Computed values

the reaction Ru(acac)3* + O* → Ru(CH3C(O)CHC(CH2)O)(acac)2* + OH* on Ru(0001) precovered with 5.0 O per nm², 1.59 nm² cell, acac: acetylacetonate by RPBE//rev-vdW-DF2 (remark: the clean surface's cell may differ in width) → ΔE_TS relative to the clean surface (gas-phase reference for both) 1.51 eV